First-principles data

missing nitrogen atom with 2 added hydrogen atoms near the interface of Si₃N₄ with the polar faces of GaN, d = 1.4 Å into GaN, interface 1: Ga-polar GaN(0001)/Si₃N₄ by HSE06 hybrid DFT (remark: one site in one model; a lower state of another sort isn't counted; its depth differs with its charge; not checked against measurements) → binding energy (positive if bound) relative to 2 separate atoms of interstitial H 4.9 Å into the GaN (Fermi level at the CBM of GaN) 3.04 eV